{"compound": "Li2MgSe2", "space_group": "P42/nmc", "method": "DD-RSH-CAM with spin-orbit coupling", "computed DD-RSH-CAM E_g(min. direct) − E_g(fundamental) [eV]": 0.00}
{"compound": "CaMg2P2", "space_group": "Pnma, no. 62", "method": "DD-RSH-CAM", "computed DD-RSH-CAM E_g(min. direct) − E_g(fundamental) [eV]": 0.27}
{"compound": "AgBr", "space_group": "P4/nmm, no. 129", "method": "DD-RSH-CAM with spin-orbit coupling", "computed DD-RSH-CAM E_g(min. direct) − E_g(fundamental) [eV]": 0.17}
{"compound": "NaVO3", "space_group": "R3c, no. 161", "method": "DD-RSH-CAM", "computed DD-RSH-CAM E_g(min. direct) − E_g(fundamental) [eV]": 0.22}
{"compound": "MgAuInS3", "space_group": "R3m, no. 160", "method": "DD-RSH-CAM with spin-orbit coupling", "computed DD-RSH-CAM E_g(min. direct) − E_g(fundamental) [eV]": 0.05}
{"compound": "BeSi3As2", "space_group": "I-4m2, no. 119", "method": "DD-RSH-CAM with spin-orbit coupling", "computed DD-RSH-CAM E_g(min. direct) − E_g(fundamental) [eV]": 0.00}
{"compound": "post-perovskite CaPtO3", "method": "DD-RSH-CAM with spin-orbit coupling", "computed DD-RSH-CAM E_g(min. direct) − E_g(fundamental) [eV]": 0.07}
{"compound": "Zn2HfTiN4", "space_group": "Pc, no. 7", "method": "DD-RSH-CAM with spin-orbit coupling", "computed DD-RSH-CAM E_g(min. direct) − E_g(fundamental) [eV]": 0.00}